1. CuAuO2 in C2/m: r2SCAN meta-GGA imaginary part of the interband dielectric function at 3 eV 4.3, imaginary part of the interband dielectric function at 5 eV 7.0
2. monoclinic Na2 Se4 Sm1 Tb1 in #10: r2SCAN+rVV10 shifted to the HSE06 gap RI (λ = 589 nm, ⊥ ab plane) 2.43, b-axis refractive index at 589 nm 2.62, refractive index at 589 nm for light polarized along a 2.62
3. orthorhombic B6 Ru1 Sc2 in #55: r2SCAN meta-GGA mean Bader charge on scandium atoms 1.67 e, mean Bader charge on ruthenium atoms -0.03 e, mean Bader charge on boron atoms -0.55 e
4. AuSn in Fm-3m: r2SCAN meta-GGA unscreened free-carrier plasma energy ħω_p 10.27 eV, energy of the lowest-lying plasmon 10.37 eV, Q_LSP (−ε′/ε″) at 633 nm 0.92, percentage of solar radiation absorbed by an opaque slab 14 %, luminous transmittance T_lum for a 10 nm thin film 14 %, average interband ε₂ between 800 and 2500 nm 16